Calculated properties

formula & symmetry & functional & average DOS within approximately ±0.2 eV of the Fermi level [states/eV per atom] & average v$_{F}$ [10⁵ m/s] \\
\hline
Zr2Cd & I4/mmm & HSEsol & 0.593 & 4.042 \\